DFT results

S vacancy with added 2 F near the interface of amorphous SiO2 on monolayer MoS2, within 1L MoS2, 1.5 Å away from interface no. 1
functional: HSE06+D3(BJ)
remark: one site in one model; shallow levels aren't counted; a nearby site is lower; a lower state of another sort isn't counted; the defect moves or rebonds away from this site; includes a wider rearrangement of the stack
ground-state charge for an electron chemical potential at the VBM of monolayer MoS2: 2 e
net charge of the most stable defect state when the Fermi level is aligned with the CBM of the MoS2 monolayer: -1 e

two-Hf-backed O dangling-bond trap near the amorphous HfO2/single-layer MoS2 interface, in the amorphous HfO2, 1.2 Å away from interface 1
functional: r2SCAN+rVV10
remark: one site in one model; shallow levels aren't counted
ground-state charge for an electron chemical potential at the VBM of monolayer MoS2: 0.00 e
net charge of the most stable defect state when the Fermi level is aligned with the CBM of the MoS2 monolayer: -1 e